compound	case	theory	remark	result
H-atom loss on electron ionization of gaseous CH2FBr (products: CHFBr⁺ + H + 2 e⁻)	-	ωB97M-V//ωB97X-D3(BJ)	-	thermodynamic energy threshold E_thr at 0 K 12.45 eV
interstitial oxygen in amorphous InGaZnO4	at a site where it rests at charge 0 as a peroxide ion, with O bonded to Ga at 1.86 Å, Ga at 2.25 Å, and O bonded to Zn at 1.92 Å, Fermi level at the conduction band minimum, against ½O2	HISS	a learned potential made the glass; not checked against measurements, and a related check on crystals missed; one site in one model; includes a lasting rearrangement of the glass	energy required to form the defect in charge state 0 0.95 eV; energy required to form the defect in charge state -2 -2.46 eV